DFT results

r²SCAN gives cubic perovskite SrNbO3 (No. 221) a formation energy of -3.09 eV per atom.